Calculated properties

Crystal, Space group, Theory, Result
LiCu(SO4)F, C2/c, r²SCAN, elastic tensor component C46 -9.0 GPa
La5P4S, Immm, r²SCAN+rVV10, elastic tensor component C44 34.6 GPa; elastic tensor component C55 77.2 GPa; elastic tensor component C66 35.1 GPa
platinum selenide PtSe, P42/mmc, r²SCAN, elastic tensor component C11 172 GPa; elastic tensor component C12 48.2 GPa; elastic tensor component C13 106 GPa; elastic tensor component C33 271 GPa; elastic tensor component C44 18.6 GPa; elastic tensor component C66 7.5 GPa
zinc nickel aluminum oxide ZnNiAlO4, C2/c, r²SCAN+U, elastic tensor component C11 277 GPa; elastic tensor component C12 174 GPa; elastic tensor component C13 153 GPa; elastic tensor component C22 276 GPa; elastic tensor component C23 158 GPa; elastic tensor component C33 274 GPa
Fe-Pd-Zn compound Fe2Pd6Zn, Fmmm, r²SCAN, elastic tensor component C11 230 GPa; elastic tensor component C12 165 GPa; elastic tensor component C13 111 GPa; elastic tensor component C22 195 GPa; elastic tensor component C23 161 GPa; elastic tensor component C33 232 GPa
strontium tungsten oxide Sr7W4O19, C2/m, r²SCAN, elastic tensor component C11 191 GPa; elastic tensor component C12 60.7 GPa; elastic tensor component C13 66.8 GPa; elastic tensor component C22 210 GPa; elastic tensor component C23 74.2 GPa; elastic tensor component C33 218 GPa
SrSc2Ga4, Immm, r²SCAN, elastic tensor component C44 57.7 GPa; elastic tensor component C55 33.1 GPa; elastic tensor component C66 53.9 GPa
yttrium scandium arsenide YScAs, I4/mmm, r²SCAN, elastic tensor component C11 136 GPa; elastic tensor component C12 55.3 GPa; elastic tensor component C13 45.5 GPa; elastic tensor component C33 158 GPa; elastic tensor component C44 53.6 GPa; elastic tensor component C66 67.0 GPa
silver copper cobalt fluoride AgCu2CoF8, P1, r²SCAN+U+rVV10, elastic tensor component C44 32.8 GPa; elastic tensor component C55 35.0 GPa; elastic tensor component C66 27.4 GPa; elastic tensor component C14 2.4 GPa; elastic tensor component C15 28.3 GPa; elastic tensor component C16 -1.8 GPa
Y-Rh-Al compound YRh3Al2, P6/mmm, r²SCAN, elastic tensor component C11 259 GPa; elastic tensor component C12 79.0 GPa; elastic tensor component C13 118 GPa; elastic tensor component C33 270 GPa; elastic tensor component C44 79.1 GPa
Ca2Ir2Zn3, C2/m, r²SCAN, elastic tensor component C44 53.2 GPa; elastic tensor component C55 29.1 GPa; elastic tensor component C66 26.3 GPa; elastic tensor component C15 -2.7 GPa; elastic tensor component C25 12.6 GPa; elastic tensor component C35 30.2 GPa
BaAu2Zn, R-3m, r²SCAN, elastic tensor component C11 99.2 GPa; elastic tensor component C12 51.1 GPa; elastic tensor component C13 37.0 GPa; elastic tensor component C33 75.7 GPa; elastic tensor component C44 20.2 GPa; elastic tensor component C14 3.8 GPa
MnAsO4, P21/c, r²SCAN+U, elastic tensor component C46 5.1 GPa
CaAg2GeF8, P2/m, r²SCAN, elastic tensor component C46 1.4 GPa
Ba2AuAl2, C2/c, r²SCAN, elastic tensor component C44 6.7 GPa; elastic tensor component C55 17.1 GPa; elastic tensor component C66 14.6 GPa; elastic tensor component C15 13.8 GPa; elastic tensor component C25 12.2 GPa; elastic tensor component C35 -13.8 GPa
uranium vanadium oxide UV3O10, P-1, r²SCAN+U, elastic tensor component C45 0.1 GPa; elastic tensor component C46 -0.4 GPa; elastic tensor component C56 0.9 GPa
Ti3GeC2, P63/mmc, r²SCAN, elastic tensor component C11 377 GPa; elastic tensor component C12 97.3 GPa; elastic tensor component C13 97.8 GPa; elastic tensor component C33 351 GPa; elastic tensor component C44 139 GPa
magnesium gallium arsenide MgGaAs, Cmcm, r²SCAN, elastic tensor component C44 38.2 GPa; elastic tensor component C55 14.8 GPa; elastic tensor component C66 50.0 GPa
Au-Zn-In compound AuZnIn2, Amm2, r²SCAN, elastic tensor component C11 86.9 GPa; elastic tensor component C12 52.5 GPa; elastic tensor component C13 67.1 GPa; elastic tensor component C22 70.1 GPa; elastic tensor component C23 59.2 GPa; elastic tensor component C33 123 GPa
calcium rhodium silicide CaRh2Si2, I4/mmm, r²SCAN, elastic tensor component C11 251 GPa; elastic tensor component C12 108 GPa; elastic tensor component C13 72.4 GPa; elastic tensor component C33 194 GPa; elastic tensor component C44 78.2 GPa; elastic tensor component C66 124 GPa
Y2Pd2Ag, P4/mbm, r²SCAN, elastic tensor component C11 118 GPa; elastic tensor component C12 77.9 GPa; elastic tensor component C13 76.7 GPa; elastic tensor component C33 119 GPa; elastic tensor component C44 36.8 GPa; elastic tensor component C66 35.2 GPa
calcium palladium fluoride CaPd2F8, C2/m, r²SCAN, elastic tensor component C44 16.9 GPa; elastic tensor component C55 12.5 GPa; elastic tensor component C66 13.2 GPa; elastic tensor component C15 -19.0 GPa; elastic tensor component C25 6.7 GPa; elastic tensor component C35 -8.0 GPa
MgTi3Zn4, Pmmm, r²SCAN, elastic tensor component C11 117 GPa; elastic tensor component C12 97.5 GPa; elastic tensor component C13 95.0 GPa; elastic tensor component C22 196 GPa; elastic tensor component C23 11.7 GPa; elastic tensor component C33 196 GPa
Ca2Rh4GeP3, P-4m2, r²SCAN, elastic tensor component C11 198 GPa; elastic tensor component C12 109 GPa; elastic tensor component C13 120 GPa; elastic tensor component C33 229 GPa; elastic tensor component C44 61.6 GPa; elastic tensor component C66 62.7 GPa
Ti-Pd-Pt compound TiPdPt, Pnma, r²SCAN, elastic tensor component C11 242 GPa; elastic tensor component C12 171 GPa; elastic tensor component C13 164 GPa; elastic tensor component C22 317 GPa; elastic tensor component C23 140 GPa; elastic tensor component C33 313 GPa
Cr4OF11, C2, r²SCAN+U, elastic tensor component C44 77.9 GPa; elastic tensor component C55 83.8 GPa; elastic tensor component C66 55.2 GPa; elastic tensor component C15 -25.9 GPa; elastic tensor component C25 45.4 GPa; elastic tensor component C35 0.6 GPa
cesium niobium chloride CsNbCl6, C2/c, r²SCAN+rVV10, elastic tensor component C11 29.3 GPa; elastic tensor component C12 7.8 GPa; elastic tensor component C13 8.8 GPa; elastic tensor component C22 24.9 GPa; elastic tensor component C23 9.6 GPa; elastic tensor component C33 27.1 GPa
Sc-Mg-Cu compound Sc3MgCu4, R-3m, r²SCAN, elastic tensor component C11 161 GPa; elastic tensor component C12 58.7 GPa; elastic tensor component C13 52.0 GPa; elastic tensor component C33 167 GPa; elastic tensor component C44 41.5 GPa; elastic tensor component C14 -8.8 GPa
Tb2Cu(SO4)2(TeO3)2, P-1, r²SCAN, elastic tensor component C44 36.2 GPa; elastic tensor component C55 49.8 GPa; elastic tensor component C66 31.7 GPa; elastic tensor component C14 8.2 GPa; elastic tensor component C15 0.9 GPa; elastic tensor component C16 11.4 GPa
barium lanthanum manganese telluride BaLaMnTe4, P21/m, r²SCAN+rVV10, elastic tensor component C44 17.9 GPa; elastic tensor component C55 21.2 GPa; elastic tensor component C66 13.8 GPa; elastic tensor component C15 -10.0 GPa; elastic tensor component C25 -0.1 GPa; elastic tensor component C35 3.4 GPa
lanthanum platinum germanide La5Pt2Ge5, C2/m, r²SCAN, elastic tensor component C11 126 GPa; elastic tensor component C12 62.1 GPa; elastic tensor component C13 39.5 GPa; elastic tensor component C22 134 GPa; elastic tensor component C23 59.6 GPa; elastic tensor component C33 90.3 GPa
Ge2O3(SO4), Pmn21, r²SCAN+rVV10, elastic tensor component C11 126 GPa; elastic tensor component C12 8.1 GPa; elastic tensor component C13 51.3 GPa; elastic tensor component C22 14.7 GPa; elastic tensor component C23 7.5 GPa; elastic tensor component C33 62.8 GPa